[r2SCAN+rVV10//rev-vdW-DF2] the reaction cyclo[C(CHCH3)CHCHCHCHCH]* → cyclo[C(CHCH2)CHCHCHCHCH]* + H* on Ru(10-11) (remark: not checked against measurements): reaction energy (each species adsorbed separately) = -0.67 eV
[rev-vdW-DF2] surface reaction SiCl* + H* → HCl* + Si* on the Mo(321) surface (remark: not checked against measurements): reaction energy (each species adsorbed separately) = 1.38 eV